DFT results

We ran Stillinger-Weber (force field) on rhombohedral HgZn<sub>3</sub>Se<sub>2</sub>Te<sub>2</sub> (R3m, #160) and found that its elastic constant C44 is 23.40 GPa, its Poisson's ratio (Hill average) is 0.332, its longitudinal speed of sound in a polycrystal is 3.982 km/s, its transverse speed of sound in a polycrystal is 1.997 km/s and its elastic Debye temperature is 223.4 K.

When rhombohedral IrYF<sub>6</sub> (R-3, #148) is calculated with PBEsol, the elastic constant C33 is 35.08 GPa, the elastic constant C44 is 24.62 GPa, the longitudinal speed of sound in a polycrystal is 2.266 km/s, the transverse speed of sound in a polycrystal is 1.688 km/s and the elastic Debye temperature is 212.2 K.

When rhombohedral La<sub>2</sub>MnNiO<sub>6</sub> is calculated with PBEsol, the largest spin moment on one atom is 2.859 μB. In the lab, La2MnNiO6 (double perovskite) shows an ordered moment of 3 μB (ceramic, for Mn, neutron diffraction).

We ran PET-MAD-S 1.6 (machine-learned potential) on tetragonal Li<sub>2</sub>MgSnS<sub>4</sub> (I-4, #82) (remark: without LO-TO splitting) and found that its highest zone-center phonon frequency is 365 cm-1.

When NaCuHgSiS4 (I-4) is calculated with PBEsol, the theoretical smallest direct gap is 0.720 eV.

When hexagonal Ta<sub>4</sub>MgC<sub>2</sub>As (P-6m2, #187) is calculated with r2SCAN, the elastic constant C33 is 262.8 GPa, the elastic constant C44 is 120.7 GPa, the Poisson's ratio (Hill average) is 0.216, the longitudinal speed of sound in a polycrystal is 5.079 km/s, the transverse speed of sound in a polycrystal is 3.055 km/s and the elastic Debye temperature is 407.8 K.

When monoclinic InB<sub>3</sub>N<sub>3</sub>Sb (Cm, #8) is calculated with HSE06 (remark: doubtful: it relaxed to a cell whose proportions differ from the given one's by over 8%), the theoretical band gap is 0.0 eV.

We ran r2SCAN on tetragonal BaNiGe<sub>3</sub> (I4mm, #107) and found that its volume is 20 Å³/atom.